Calculated properties

r2SCAN+U gives monoclinic VLi$_{2}$OF$_{4}$ in Cc an electron effective mass of 4.40 m_0.
r2SCAN meta-GGA gives PrP5O14 in P21/c an electron effective mass of 0.59 m_0.
r2SCAN+rVV10 predicts that monoclinic Bi$_{2}$PbO$_{4}$ in C2/m has an electron effective mass of 0.83 m_0.
r2SCAN+rVV10 predicts that monoclinic Zr$_{2}$NaK$_{3}$Te$_{6}$ in C2/m has an electron effective mass of 1.60 m_0.
r2SCAN meta-GGA predicts that monoclinic AgIrS$_{2}$O$_{8}$ in C2/m has an electron effective mass of 1.90 m_0.
r2SCAN meta-GGA gives alpha-sodium disilicate an electron effective mass of 0.51 m_0.
r2SCAN+rVV10 gives monoclinic DyK$_{2}$SbTe$_{4}$ in P2/m an electron effective mass of 0.26 m_0.
r2SCAN meta-GGA gives orthorhombic OsPuMg$_{2}$O$_{8}$ in Cmmm an electron effective mass of 2.80 m_0.
r2SCAN+rVV10 predicts that monoclinic Bi$_{2}$TbK$_{3}$Te$_{6}$ in C2/m has an electron effective mass of 0.46 m_0.
r2SCAN+rVV10 gives carbon dioxide-I an electron effective mass of 0.71 m_0.
r2SCAN+rVV10 predicts that Cs2LaYSe4 in P-3m1 has an electron effective mass of 0.58 m_0.
r2SCAN+rVV10 predicts that In2SiF6 in Fmmm has an electron effective mass of 1.00 m_0.
r2SCAN meta-GGA predicts that SrGeN2 in P21/c has an electron effective mass of 0.33 m_0.
r2SCAN+rVV10 predicts that monoclinic C$_{5}$H$_{9}$N$_{5}$S in P2$_{1}$/c has an electron effective mass of 2.50 m_0.
r2SCAN+rVV10 gives cubic HgK$_{2}$Se in Fm-3m an electron effective mass of 0.44 m_0.
r2SCAN+U gives rhombohedral CrAl$_{3}$Zn$_{2}$O$_{8}$ in R-3m an electron effective mass of 1.50 m_0.
r2SCAN+U+rVV10 gives Cs2TiBr4 in I4/mmm an electron effective mass of 5.00 m_0.
r2SCAN meta-GGA predicts that orthorhombic VMnTlS$_{3}$ in Cmcm has an electron effective mass of 1.30 m_0.
r2SCAN+rVV10 predicts that tetragonal H$_{10}$O$_{8}$Se in P-42$_{1}$c has an electron effective mass of 0.68 m_0.
r2SCAN meta-GGA gives FeGa2SeS3 in P1 an electron effective mass of 3.10 m_0.
r2SCAN+rVV10 predicts that rhombohedral ZrHTeBr in R3m has an electron effective mass of 0.82 m_0.
r2SCAN meta-GGA predicts that trigonal AgBaNaH$_{4}$ in P3m1 has an electron effective mass of 1.00 m_0.
r2SCAN+rVV10 predicts that monoclinic MoO$_{2}$(HPO$_{4}$)·H$_{2}$O in P2$_{1}$/m has an electron effective mass of 2.90 m_0.
r2SCAN+rVV10 gives orthorhombic molybdenum difluoride dioxide (MoO$_{2}$F$_{2}$) in Cmcm an electron effective mass of 1.00 m_0.
r2SCAN meta-GGA predicts that monoclinic PuTb$_{2}$Ca$_{3}$N$_{6}$ in C2/m has an electron effective mass of 3.40 m_0.
r2SCAN+rVV10 predicts that monoclinic LuCsGeS$_{3}$ in P2$_{1}$/m has an electron effective mass of 0.53 m_0.
r2SCAN+rVV10 predicts that tetragonal PrTeCl in P4/nmm has an electron effective mass of 0.38 m_0.
r2SCAN+U gives triclinic MoSmBa$_{2}$O$_{6}$ in P-1 an electron effective mass of 1.00 m_0.
r2SCAN meta-GGA predicts that cubic NpS$_{2}$ in Fm-3m has an electron effective mass of 5.90 m_0.
r2SCAN meta-GGA gives monoclinic CuBiO$_{3}$ in P2$_{1}$/c an electron effective mass of 1.80 m_0.
r2SCAN meta-GGA gives orthorhombic CuSrRbF$_{6}$ in Imma an electron effective mass of 5.80 m_0.
r2SCAN meta-GGA gives monoclinic GaBeNaCl$_{4}$ in P2$_{1}$/m an electron effective mass of 1.40 m_0.